[PBEsol] K4ZnSb2 in R-3m: B_0 = 14 GPa
[PBEsol] Ba1 Cu1 In1 Si2 in #119: B_0 = 70 GPa